Simulation summary

rVV10 predicts that a sheet of Hf3TiTe8 (R-3m) (3 layers) (remark: doubtful) has an average DOS within approximately ±0.2 eV of the Fermi level of 0.287 states/eV per atom.
PET-OMat-S (machine-learned potential) gives Ag_Pt in SrPtAl6 (No. 123) (1 out of 4) a substitution energy E_sub of 2.49 eV.
WC predicts that Au2Cu (No. 62) has a calculated band gap of 0.00 eV.
HSE06 hybrid DFT predicts that neutral In_i in ordered InP0.625As0.375 (No. 156) (relative to the pure elements, supercell of 48 atoms) (remark: doubtful: it includes the strain energy of another functional's geometry) has a defect formation energy of 2.97 eV.